Calculated properties

At the r2SCAN0 level, SrSm2Al2O7 (I4/mmm) (remark: 4f levels left out) shows a calculated E<sub>gap</sub> of 6.15 eV.
According to DFT-HSE06, Cd4BeIn2Te8 (I-4m2) has a calculated E<sub>gap</sub> of 1.50 eV.
According to DFT-HSE06, CaGaO(BO3) (Ccc2) has a calculated E<sub>gap</sub> of 5.83 eV.
According to DFT-r2SCAN, MgBe<sub>2</sub>As<sub>2</sub> (P-3m1) has a calculated E<sub>gap</sub> of 0.86 eV.